r2SCAN + SOC gives hole-type charge carriers in CuInSnS4 [Imma] (remark: The undoped crystal's own electrons and holes change the coefficient by 10 μV/K or more up to 10¹⁸ per cm³ at 600 K and up to 10¹⁹ at 900 K, and the second set's often at heavier doping and lower temperature too. Those values, of which some even have their sign reversed, hang on the gap, and on giving electrons and holes the same relaxation time. r2SCAN usually makes a gap too narrow. HSE06 gives these bands a gap of 1.32 eV) a highest power factor normalised by the relaxation time at 300 K of 38 ×10¹⁰ W/(m K² s), a highest power factor normalised by the relaxation time at 600 K of 49 ×10¹⁰ W/(m K² s) and a highest power factor normalised by the relaxation time at 900 K of 52 ×10¹⁰ W/(m K² s).
r2SCAN+U gives Ba2Fe(BO3)2 [P-1] (at 600 K) a cubic force at classical thermal amplitudes (% of harmonic) of 21, a percentage of the inverse lifetime of heat-carrying phonons due to four-phonon collisions of 26 and a percent of lattice heat conduction due to interband phonon tunneling of 32.
r²SCAN gives BiPdSbO6 [P312] a maximum phonon wavenumber of 668 cm^-1, a highest LO phonon frequency at Γ of 649 cm^-1, an average phonon frequency of 359 cm^-1, an equivalent Debye temperature for the first phonon frequency moment of 689 K, a widest phononic band gap of 127 cm^-1 and a phonon zero-point energy E_ZP of 66.8 meV/atom.
r2SCAN + SOC gives electrons in BaSrLaBiO6 [P-1] a S at carrier concentration 1e+18 cm⁻³ and T = 600 K of -590 uV/K, a S at carrier concentration 1e+19 cm⁻³ and T = 600 K of -394 uV/K, a S at carrier concentration 1e+20 cm⁻³ and T = 600 K of -212 uV/K and a S at carrier concentration 1e+21 cm⁻³ and T = 600 K of -80 uV/K.
r²SCAN gives NaYSiO4 (sodium yttrium orthosilicate) [Pnma] (temperature: 300 K) a median mean free path of heat carriers of 27 nm, a κ-weighted median phonon speed of 3.4 km s⁻¹ and a median heat-carrier lifetime of 7.6 ps.
r2SCAN+rVV10 predicts that MgHg3Se4 [I-42m] (remark: may be too low, without LO-TO splitting) has a maximum phonon wavenumber of 293 cm^-1.
HSE06 + SOC gives holes in Al8SbAs7 [F-43m] a (S²σ/τ)_max at T = 600 K subject to abs(S) ≥ 100 μV/K of 22 ×10¹⁰ W/(m K² s).
PBEsol + SOC gives SrAu5 [P6/mmm] an a-axis resistivity at 300 K of 24 μΩ cm and a ρ_c(300 K) of 9.4 μΩ cm.
r²SCAN predicts that Ca4Bi2O9 [P-3c1] (temperature: 600 K) has a cubic force at classical thermal amplitudes (% of harmonic) of 24, a percentage of the inverse lifetime of heat-carrying phonons due to four-phonon collisions of 7 and a percent of lattice heat conduction due to interband phonon tunneling of 18.
r²SCAN gives CrP2O8 [C2/c] (temperature: 600 K) a cubic force at classical thermal amplitudes (% of harmonic) of 20, a percentage of the inverse lifetime of heat-carrying phonons due to four-phonon collisions of 26 and a percent of lattice heat conduction due to interband phonon tunneling of 21.
r²SCAN predicts that Zr5Ge4 [P41212] has an average second-order on-site IFC of Zr atoms of 170 N/m and an average second-order on-site IFC of Ge atoms of 151 N/m.
PBEsol + SOC predicts that SrAu2Al5 [Immm] has an electron–phonon coupling constant λ of 0.37, a percentage of the electron-phonon coupling constant λ from the three lowest branches of 23 %, a superconducting T_c of 0.13 K, an anisotropic superconducting transition temperature of 0.13 K, a Tc (McMillan) of 0.16 K and an Allen–Dynes T_c of 0.16 K.
r²SCAN gives Ce3BeCrS7 [P63] (temperature: 600 K) an intragrain lattice thermal conductivity along a for a grain size of 100 nm of 0.82 W/mK, an intragranular κ_lat along the b axis (grain size 100 nm) of 0.82 W/mK and a lattice thermal conductivity κ_L of an individual 100 nm crystallite along the c axis of 1.5 W/mK.
r²SCAN gives TiNiSi-type MnCoGe a ΔV_ZP/V_static of 0.55 % of volume, a mean atomic volume V_at (T = 300 K) of 13.14 Å³/atom, a density ρ at T = 300 K of 7.85 g/cm^3, a static bulk modulus of 138 GPa, a K(T = 0 K) of 134 GPa and a K(T = 300 K) of 129 GPa.
r2SCAN+rVV10 gives Ba2LaInS5 [Cmc21] (at 300 K) an intragrain lattice thermal conductivity along a for a grain size of 100 nm of 2.0 W/mK, an intragranular κ_lat along the b axis (grain size 100 nm) of 0.53 W/mK and a lattice thermal conductivity κ_L of an individual 100 nm crystallite along the c axis of 0.74 W/mK.
r2SCAN+rVV10 gives BaLa2MnSe5 [I4/mcm] an rms atomic displacement of barium per Cartesian direction at 298 K of 0.122 Å, an rms atomic displacement of lanthanum per Cartesian direction at 298 K of 0.096 Å, an rms atomic displacement of manganese per Cartesian direction at 298 K of 0.104 Å and an rms atomic displacement of selenium per Cartesian direction at 298 K of 0.112 Å.
r²SCAN gives Ba2Mg(BO3)2 [R-3m] (temperature: 600 K) a median mean free path of heat carriers of 2.9 nm, a κ-weighted median phonon speed of 2.4 km s⁻¹ and a median heat-carrier lifetime of 1.2 ps.
r2SCAN+U predicts that ZnMn2F6 [P42/mnm] (temperature: 300 K) has a lattice contribution to the thermal conductivity of 5.9 W/mK, a lattice thermal conductivity κ_l in the absence of isotopic disorder of 5.9 W/mK, a lattice thermal conductivity of a polycrystal with 100 nm grains of 4.8 W/mK, a lattice thermal diffusivity of 2.0 mm²/s, a C_V of 2.88 MJ/(m³ K) and a specific-heat-weighted anharmonic phonon linewidth in percent of frequency of 3.5.
r²SCAN predicts that Cu2InBS4 [I-4] (temperature: 300 K) has a median mean free path of heat carriers of 64 nm, a κ-weighted median phonon speed of 2.5 km s⁻¹ and a median heat-carrier lifetime of 23 ps.
r²SCAN predicts that BaGeB2S6 [P1] has a frequency of the strongest IR mode of 582 cm^-1, an I_IR of the strongest band of 759 km/mol, a sum of IR intensities of 3800 km/mol and a frequency of the highest polar LO mode of 710 cm^-1.
r²SCAN gives YHSe [P-6m2] (remark: signs depend on the cell's orientation) an e22 coefficient of 0.30 C/m2.
r2SCAN+U gives DyCrO3 (dysprosium chromite) [Pnma] a Dy phonon band center of 136 cm^-1, a Cr phonon band center of 331 cm^-1 and an O phonon band center of 452 cm^-1.
r2SCAN+U gives farringtonite-type Co3(PO4)2 [P21/c] (at 300 K) a cubic force at classical thermal amplitudes (% of harmonic) of 14, a percentage of the inverse lifetime of heat-carrying phonons due to four-phonon collisions of 10 and a percent of lattice heat conduction due to interband phonon tunneling of 9.
r²SCAN predicts that Ti3TaC4 [Pm-3m] has a Ti phonon band center of 292 cm^-1, a Ta phonon band center of 162 cm^-1 and a C phonon band center of 598 cm^-1.